With harmonic transition-state theory on RPBE//rev-vdW-DF2, we obtain for the decomposition of Al(CH₃)₂Cl* to Al(CH₃)₂* + Cl* over aluminum-terminated Al₃Ti(110) with preadsorbed iodine (6.4 atoms/nm²) (1.4 nm² cell) (remark: the layer has a lower arrangement that the search missed; the saddle has no imaginary mode on a rigid slab; the surface itself rearranges; counts from the reactant's rearranged layer; the top may be too high, as its layer is in a higher form than the reactant's; may be too fast, as any rise to the separated fragments isn't counted) a log₁₀ of the reaction probability per gas-surface collision at 300 °C, without blocking by the layer of -19.3.

Calculations on gold substituting for yttrium (Au_Y) in trigonal YOF with HSE06 (remark: a charge may not be stable) yield a photoluminescence linewidth at 300 K for recombination of a conduction-band electron with the defect in charge state -1 of 0.83 eV.